CoGe(001) (C2/m)/SnSe2(0001) (P-3m1) junction; r2SCAN+rVV10; closest atomic contact across the interface: 2.15 Å; interface dipole: -1.46 eV